Computed values

Compound & Case & Method & Remark & A$_{iso}$(91Zr) of the atom with the highest spin population, q = +2 [MHz] \\
\hline
an O vacancy with added H near the interface of Hf0.5Zr0.5O2/SiO2 on Si(001) & 0.1 Å into the amorphous SiO2 from interface 2, the first interface of SiO2 with Hf0.5Zr0.5O2 & HSE06 & one site in one model; the passivant doesn't stay bonded at the defect; its depth differs with its charge; this method missed its lab check & -317.9 \\